CaCo2SiP (space group I4mm), neutral Si vacancy, 25-atom cell, from the pure elements | r2SCAN | defect formation energy: 2.84 eV
Cd₂GeAs₄ (space group Pnma), Au substituting for Cd, on 1 of 8 sublattice sites | r2SCAN | calculated largest Eg near the Fermi energy: 0.220 eV | calculated energy gap between occupied and unoccupied states: 0.000 eV
ilmenite CdSnO3 (space group R-3), H substituting for O, 1 in 24 | HSE06 (remark: doubtful: it includes the strain energy of another functional's geometry) | energy of substitution: 4.20 eV
LiSr4Fe3O12 (space group Im-3m), neutral O vacancy (next to 1 Fe), 40-atom cell | r2SCAN (remark: doubtful) | net μ_spin per cell: 20.34 Bohr magnetons
YSiTe₃ (space group P3̄1m), 2D sheet, number of layers: 3 | HISS | conduction band minimum below the vacuum level: 4.62 eV
ZrSe2Cl2, F substituting for Cl in a sheet, 25% F | HSE06 | lattice parameter a: 6.331 Å | b lattice parameter: 12.04 Å | vertical height h between the lowest and highest atoms: 4.255 Å | ⟨dNN⟩ (dopant site, 2-fold coordination): 2.173 Å | ΔA_atom/A_atom: -4.685 %
(112̄0)-oriented BaCuBi surface (space group P6̄m2), 9.3 Å thin film | HSE06 | calculated E_gap: 0.78 eV
Al3GaTe10 (space group P1) | HSE06+D3 | avg. distance from Ga to its 4 NNs: 2.654 Å
(110)-oriented CdZnS₂ surface (space group I4̄2d), 6.0 Å thin film | PBEsol | conduction band minimum below the vacuum level: 3.92 eV
Co₃Si (space group P6₃/mmc), Al substituting for Si, on 1 of 6 sublattice sites | HSE06 | density of states within about 0.4 eV of the Fermi energy: 0.315 states/eV per atom | spin polarization ratio near the Fermi energy: -22.04 % | net μ_spin per cell: 28.83 Bohr magnetons | largest single-site spin moment (m_max): 1.786 Bohr magnetons
(112̄0)-oriented Ga₂Al₂NP₃ surface (space group P3m1), 9.2 Å thin film | PBEsol | specific surface energy: 0.44 J/m^2
CaGa4O7 (space group C2/c), C substituting for O (site 2 of 4), 3.57% C | PBEsol | net μ_spin per cell: 2 Bohr magnetons | largest single-site spin moment (m_max): 1.042 Bohr magnetons